Q: What does PBEsol give for tetragonal dicobalt phosphide (space group I4/mmm)?
A: The compression modulus is 248 GPa.

Task: estimate the PET-OMAD-S+D3(BJ) (machine-learned potential) result for In4GeSb2Te (space group I-42m).
Answer: compression modulus 46 GPa